Calculations on Hg at the Ge position in rutile germania (charge +1, spin 1/2, about D2h symmetry, nucleus: Ge with 6 O at 1.86 to 1.94 Å, 3.49 Å from the atom with the most spin, mean of 4 alike) with HSE06 hybrid DFT yield a germanium-73 quadrupole coupling constant (QCC) of 18.8 MHz, a η$_Q$ of 0.74 and a Voronoi spin population of the atom of 0.000 electrons.
With r2SCAN on HSE06 geometries, we obtain for the O-Ge pair ($\mathrm{O_{C}}$–$\mathrm{Ge_{C}}$) in cubic diamond (carbon) (charge -1, spin 1/2, about C1 symmetry, nucleus: Ge with 1 O at 1.71 Å and 4 C at 1.81 to 2.24 Å, part of the defect, 2.57 Å from the atom with the most spin) a germanium-73 quadrupole coupling constant (QCC) of -38.6 MHz and a Voronoi spin population of the atom of 0.002 electrons.
Calculations on Cl on O's site next to Ge on Al's site in α-Al2O3 (R-3c) (charge +1, spin 1/2, about C1 symmetry, nucleus: Ge with 5 O at 1.83 to 2.21 Å and 1 Cl at 2.38 Å, part of the defect and with the most spin) with HSE06 hybrid DFT (remark: this charge is never the stable one) yield a germanium-73 quadrupole coupling constant (QCC) of 36.7 MHz, a η$_Q$ of 0.83, a Voronoi spin population of the atom of 0.388 electrons, a s-projected spin magnetization within the atom's PAW sphere of 0.398 electrons, a local p-channel spin population (PAW-sphere projection) of 0.011 electrons and a d contribution to the site's PAW-sphere spin magnetisation of 0.001 electrons.
With HSE06 hybrid DFT, we obtain for the Hf-Ge pair ($\mathrm{Hf_{Si}}$–$\mathrm{Ge_{Si}}$) in β-silicon nitride (P6$_3$/m) (charge -1, spin 1/2, about C1 symmetry, nucleus: Ge with 4 N at 1.79 to 1.83 Å, part of the defect, 3.33 Å from the atom with the most spin) (remark: this charge is never the stable one) a germanium-73 quadrupole coupling constant (QCC) of 21.1 MHz, a η$_Q$ of 0.72, a Voronoi spin population of the atom of 0.002 electrons, a local p-channel spin population (PAW-sphere projection) of 0.001 electrons and a d contribution to the site's PAW-sphere spin magnetisation of 0.001 electrons.
With PBEsol on HSE06 geometries, we obtain for Ge on Al's site next to a vacancy of N in wurtzite AlN (P63mc) (charge -1, spin 1/2, about Cs symmetry, nucleus: Ge with 3 N at 1.98 to 2.01 Å, part of the defect, 2.86 Å from the atom with the most spin) (remark: this charge is never the stable one) a germanium-73 quadrupole coupling constant (QCC) of 44.9 MHz and a Voronoi spin population of the atom of 0.097 electrons.
With PBEsol on HSE06 geometries, we obtain for the Ge-Al pair ($\mathrm{Ge_{Y}}$–$\mathrm{Al_{Y}}$) in bixbyite yttria (charge 0, spin 1/2, on the Y site with 6 O at a mean 2.28 Å and the Y site with 6 O at a mean 2.28 Å, about C1 symmetry, nucleus: Ge with 3 O at 1.82 to 1.89 Å, part of the defect and with the most spin) (remark: this charge is never the stable one) a germanium-73 quadrupole coupling constant (QCC) of 16.5 MHz and a Voronoi spin population of the atom of 0.437 electrons.